Calculated properties

r²SCAN+rVV10 predicts that a sheet of GeSb2Se4 [R3m] (2 layers) (remark: doubtful) has a work function of 4.56 eV. PBEsol gives the (11-20) surface of Co3Si2 [P-6m2] (3.8 Å film) a work function of 4.94 eV.